Formula  Space group  Method  Direction-averaged plasma frequency [eV]
Y2B3  Cmcm, no. 63  r2SCAN, from the Fermi surface  3.38
KPb4S5  I4/m, no. 87  r2SCAN+rVV10, from the Fermi surface  2.37
KLaTiNbO6  F-43m  r2SCAN, from the Fermi surface  3.50
MAB phase Mn2AlB2  -  r2SCAN, from the Fermi surface  3.74